Simulation summary

C₃Mo₂Zr₂ (space group R3m, rhombohedral); PBEsol (remark: without LO-TO splitting); top zone-centre optical mode: 659 cm^-1
Ba₃Mg₂Sr₃ (space group Immm, orthorhombic); PET-OMAD-S (machine-learned potential) (remark: without LO-TO splitting); top zone-centre optical mode: 160 cm^-1
Pb4SnSSe4 (space group C2/m); PBEsol (remark: without LO-TO splitting); top zone-centre optical mode: 183 cm^-1
AgAuH₆Rb₂ (space group I4/mmm, tetragonal); PBEsol (remark: without LO-TO splitting); top zone-centre optical mode: 1823 cm^-1
Ta3Al2 (space group P4/mbm); PET-OMAD-S (machine-learned potential) (remark: without LO-TO splitting); top zone-centre optical mode: 486 cm^-1
MoS₄Ta (space group Pc, monoclinic); rVV10 (remark: without LO-TO splitting); top zone-centre optical mode: 381 cm^-1
O₆SbSr₂Y (space group R3̄, rhombohedral); PBEsol (remark: without LO-TO splitting); top zone-centre optical mode: 735 cm^-1
Bi₂Hg (space group P3̄m1, trigonal); PET-MAD-S 1.6 (machine-learned potential) (remark: without LO-TO splitting); top zone-centre optical mode: 114 cm^-1